Simulation summary

1. platinum dialuminide (Fm-3m), bismuth diffusion via vacancies, occupying the Al lattice site, associated with a missing Al atom: r2SCAN net atomic charge of Bi from Bader analysis, lowest-energy state 0.32 e, magnetic moment of Bi in the lowest-energy state 0 μ_B, relaxation volume Ω_rel of the lowest-energy state 7.8 Å^3, shortest Bi-Pt distance in the lowest-energy state 2.69 Å, shortest Bi-Al distance in the lowest-energy state 3.03 Å
2. ruthenium aluminide (Pm-3m), bismuth diffusion via vacancies, occupying the Al lattice site, associated with a missing Al atom: r2SCAN (remark: a structure wasn't relaxed in its final electronic state) q_Bader(Bi) at the transition state 0.36 e, μ(Bi) at the transition state 0 μ_B, relaxation volume at the saddle point 11.5 Å^3, nearest bismuth-ruthenium distance at the transition state 2.63 Å, nearest bismuth-aluminum distance at the transition state 3.05 Å
3. ditungsten nitride (I41/amd), nitrogen-site bismuth: r2SCAN Bi Bader charge -0.56 e, atomic magnetic moment of bismuth 0 μ_B, defect relaxation volume 28.5 Å^3, shortest Bi-W interatomic distance 2.47 Å, shortest Bi-N interatomic distance 2.86 Å
4. copper (Fm-3m), substitutional bismuth: r2SCAN Bi Bader charge 0.16 e, atomic magnetic moment of bismuth 0 μ_B, defect relaxation volume 16.5 Å^3, shortest Bi-Cu interatomic distance 2.67 Å